## InGaZnO<sub>4</sub> in the amorphous phase, O atom (bonded to 2 In and 2 Ga; 2.66 Å from the defect) at an O vacancy holding two H (charge 0; as two H on metals; the missing O was bonded to 3 In and 1 Zn; nearest metals In at 2.1 Å, In at 2.3 Å, Zn at 2.3 Å, In at 2.4 Å and Zn at 2.9 Å)
HSE06 on r2SCAN geometries results
remark: such values missed their lab check; a learned potential made the glass; includes a lasting rearrangement of the glass
electric quadrupole coupling constant C_Q of the O-17 nucleus: 1.86 MHz